{"formula": "amorphous Ta₂O₅ surface bearing 4.7 OH groups per nm²", "case": "reaction C2H3O2* + H2O → AcOH + OH* at a full inhibitor layer of acetic acid (bound by AcOH + OH* → C2H3O2* + H2O; 3.9 per nm²), 1.27 nm² surface unit cell", "xc": "r2SCAN+rVV10", "remark": "one patch of a glass that a learned potential made; the reference surface relaxed to a lower form; the slab has a lower form", "newly formed O-Ta bond length in the product [Å]": 1.88}